Computed values

## CuAgSr (I$\bar{4}$m2), (100) slab, d$_{slab}$ = 6.4 Å
DFT-PBEsol results
surface energy: 0.8 J/m²

## Ga$_{2}$In$_{2}$AsSb$_{3}$ (Pm)
DFT (LDA) results
calculated gap between filled and empty levels: 0.000 eV